DFT results

uncoated RuAl(110) substrate, ordered monolayer of the thiol C12H26S (R-SH → RS* + ½ H2, R = dodecyl), coverage 3.99 molecules nm⁻², 1 per surface cell | rev-vdW-DF2 (remark: this kind of calculation missed its lab check; r2SCAN+rVV10's magnetism here may be an artefact) | monolayer thickness (top atom of the uncoated surface to top atom of the molecules, excluding H) 12.9 Å